DFT results

Formula & Symmetry & Case & Theory & Remark & Energy of substitution [eV] \\
\hline
Mg2ScBiO6 & R3 & Y substituting for Sc, 1 in 7 & r2SCAN & - & 0.2 \\
orthorhombic AgAlO2 & - & H atom occupying an O lattice site (H_O) (2-fold site), substituted fraction x = 1/16 & LDA & doubtful: it includes the strain energy of another functional's geometry & 5.0 \\
Fe2NiAl3 & P4/mmm & Sn atom occupying an Al lattice site (Sn_Al) (next to 6 Al, 4 Fe and 4 Ni), substituted fraction x = 1/12 & PBEsol & - & 1.4 \\
SiGe & Pnnm & P atom occupying a Ge lattice site (P_Ge), substituted fraction x = 1/16 & HSE06 & doubtful: it includes the strain energy of another functional's geometry & 0.7 \\
VTa2NbC4 & R-3m & Cr atom occupying a Nb lattice site (Cr_Nb), substituted fraction x = 1/4 & PET-OMat-S (machine-learned potential) & - & 1.6 \\
Sn3Ge6Si & Cm & Al atom occupying a Ge lattice site (Al_Ge) (site 2 of 6), substituted fraction x = 1/18 & MACE-MPA-0 (machine-learned potential) & - & 0.1 \\
Y2ScAlO6 & P2_1/c & La atom occupying an Y lattice site (La_Y), substituted fraction x = 1/8 & HSE06 & - & 0.5 \\
B1 ZrC & - & Mo atom occupying a Zr lattice site (Mo_Zr), substituted fraction x = 1/16 & rev-vdW-DF2 & doubtful: it includes the strain energy of another functional's geometry & 2.0 \\
KGaPo2 & I4/mcm & Ge atom occupying a Ga lattice site (Ge_Ga), substituted fraction x = 1/8 & BEEF-vdW & doubtful: it includes the strain energy of another functional's geometry & 0.7 \\
Bi2OS2 & Ibam & Pb atom occupying a Bi lattice site (Pb_Bi), substituted fraction x = 1/12 & optB88-vdW & - & 0.5 \\
Ta3S5 & P1 & Cl atom occupying a S lattice site (Cl_S) (site 7 of 10), substituted fraction x = 1/20 & PET-MAD-S 1.6 (machine-learned potential) & - & 0.0 \\
antiferroelectric NaCN & - & P atom occupying a N lattice site (P_N), substituted fraction x = 1/16 & r2SCAN & - & 3.1 \\